When the V_Al–Ar complex in scandium trialuminide (Al3Sc) in Pm-3m, no. 221 is calculated with PBEsol on rescaled r2SCAN geometries (remark: not checked against measurements; the small cell strains the interstitial, raising its energy), the base-10 logarithm of the number of vacancies per host atom needed to bind half of the argon atoms at 100 °C is -53.7, the base-10 logarithm of the number of vacancies per host atom needed to bind half of the argon atoms at 400 °C is -29.7 and the base-10 logarithm of the number of vacancies per host atom needed to bind half of the argon atoms at 800 °C is -18.6.